Computed values

- OH-terminated α-cristobalite SiO2(101) with 4.9 single Si-OH groups per nm², band of the Si-O stretch of OH bonded to Si (mixed with the motion of the slab's own bonds; 2 modes per cell) at the reacting site after the step O-H* + Si(nPr)Cl3 → O-Si(nPr)Cl2* + HCl, 1.6 nm² per periodic cell: r2SCAN+rVV10 (remark: such values missed their lab check in r2SCAN+rVV10; the product may have lower forms) intensity-weighted ⟨ν̃_harm⟩ 977 cm-1, harmonic frequency of the deuterated isotopologue (D replacing H) 954 cm-1